## reaction RuH2(PF3)* → RuH(PF3)* + H* on CsCl-type RuSi(110)
non-spin-polarized r2SCAN+rVV10//rev-vdW-DF2 in VASP results
remark: the same calculation in rev-vdW-DF2 missed its lab check; these minima needn't be the lowest
E_a,fwd (from the adjacent pre-TS minimum): -0.008 eV
reverse barrier from the local minimum just after the transition state: 0.283 eV

## decomposition of surface-bound BCl3 to surface-bound BCl2 and chlorine adatom on Cu(111)
non-spin-polarized r2SCAN+rVV10//rev-vdW-DF2 in VASP results
remark: the same calculation in rev-vdW-DF2 missed its lab check; these minima needn't be the lowest
E_a,fwd (from the adjacent pre-TS minimum): 0.171 eV
reverse barrier from the local minimum just after the transition state: 0.439 eV

## decomposition of surface-bound CO2 to surface-bound CO and oxygen adatom on Ir(211)
non-spin-polarized r2SCAN+rVV10//rev-vdW-DF2 in VASP results
remark: the same calculation in rev-vdW-DF2 missed its lab check; these minima needn't be the lowest
E_a,fwd (from the adjacent pre-TS minimum): 0.112 eV
reverse barrier from the local minimum just after the transition state: 1.293 eV

## reaction SiF3I* → SiF3* + I* on NbSi2(10-12)
non-spin-polarized r2SCAN+rVV10//rev-vdW-DF2 results
remark: the same calculation in rev-vdW-DF2 missed its lab check; these minima needn't be the lowest
E_a,fwd (from the adjacent pre-TS minimum): 0.173 eV
reverse barrier from the local minimum just after the transition state: 1.425 eV

## reaction SiCl2F* → SiCl2* + F* on NiSi2(111)
non-spin-polarized r2SCAN+rVV10//rev-vdW-DF2 in VASP results
remark: the same calculation in rev-vdW-DF2 missed its lab check; these minima needn't be the lowest
E_a,fwd (from the adjacent pre-TS minimum): 0.489 eV
reverse barrier from the local minimum just after the transition state: 0.696 eV

## the reaction RuOF3* → RuOF2* + F* on Ru(0001)
non-spin-polarized r2SCAN+rVV10//rev-vdW-DF2 results
remark: the same calculation in rev-vdW-DF2 missed its lab check; these minima needn't be the lowest
E_a,fwd (from the adjacent pre-TS minimum): 0.092 eV
reverse barrier from the local minimum just after the transition state: 0.594 eV

## the reaction BHN(CH3)2* → N(CH3)2* + BH* on W(110)
non-spin-polarized r2SCAN+rVV10//rev-vdW-DF2 in VASP results
remark: the same calculation in rev-vdW-DF2 missed its lab check; these minima needn't be the lowest
E_a,fwd (from the adjacent pre-TS minimum): 1.059 eV
reverse barrier from the local minimum just after the transition state: 1.029 eV

## reaction Mo(NH3)* → Mo* + NH3* on β-Mo2N(001)
non-spin-polarized r2SCAN+rVV10//rev-vdW-DF2 in VASP results
remark: the same calculation in rev-vdW-DF2 missed its lab check; these minima needn't be the lowest
E_a,fwd (from the adjacent pre-TS minimum): 0.748 eV
reverse barrier from the local minimum just after the transition state: 0.146 eV

## Mo(110): cyclo[C(CHCH)CHCHCHCHCH]* → cyclo[C(CCH)CHCHCHCHCH]* + H*
non-spin-polarized r2SCAN+rVV10//rev-vdW-DF2 in VASP results
remark: the same calculation in rev-vdW-DF2 missed its lab check; these minima needn't be the lowest
E_a,fwd (from the adjacent pre-TS minimum): 0.241 eV
reverse barrier from the local minimum just after the transition state: 1.223 eV

## reaction CH3NCH* → CH3N* + CH* on tetragonal MoSi2(110)
non-spin-polarized r2SCAN+rVV10//rev-vdW-DF2 results
remark: the same calculation in rev-vdW-DF2 missed its lab check; these minima needn't be the lowest
E_a,fwd (from the adjacent pre-TS minimum): 1.291 eV
reverse barrier from the local minimum just after the transition state: 2.120 eV

## the reaction PF* → F* + P* on CoAl(110)
non-spin-polarized r2SCAN+rVV10//rev-vdW-DF2 results
remark: the same calculation in rev-vdW-DF2 missed its lab check; these minima needn't be the lowest
E_a,fwd (from the adjacent pre-TS minimum): 0.340 eV
reverse barrier from the local minimum just after the transition state: 0.753 eV

## dissociation of adsorbed CH2C(CH2)N to adsorbed CH2CN and CH2 on NiSi(111)
non-spin-polarized r2SCAN+rVV10//rev-vdW-DF2 in VASP results
remark: the same calculation in rev-vdW-DF2 missed its lab check; these minima needn't be the lowest
E_a,fwd (from the adjacent pre-TS minimum): 1.089 eV
reverse barrier from the local minimum just after the transition state: 0.227 eV